First-principles data

Within PBEsol, rhombohedral AlBAs2 in R3m, rhombohedral is found to have a lattice constant a of 3.677 Å, a lattice constant c of 18.62 Å, a density of 4.287 g/cm³, a mean distance to the nearest neighbour of 2.179 Å, a shortest distance from B to its first shell of neighbours of 2.071 Å and a longest distance from B to its first shell of neighbours of 2.219 Å. Within PBEsol, RuNiSi2 in P4/mmm is found to have a lattice constant a of 2.908 Å, a lattice constant c of 5.526 Å, a density of 7.671 g/cm³ and a mean distance to the nearest neighbour of 2.455 Å.